First-principles data

r2SCAN run on ScCuSi3 (P2/m) finished: shear modulus μ = 67.5 GPa, modulus of elasticity in tension = 169 GPa, Poisson's ratio σ = 0.25, theoretical density = 4.04 g cm⁻³, hydrostatic bulk modulus = 110 GPa, universal elastic anisotropy index = 0.40
r2SCAN run on CrNi₂Pt (I-4m2, #119) finished: shear modulus μ = 105 GPa, modulus of elasticity in tension = 267 GPa, Poisson's ratio σ = 0.28, theoretical density = 12.3 g cm⁻³, hydrostatic bulk modulus = 199 GPa, universal elastic anisotropy index = 0.71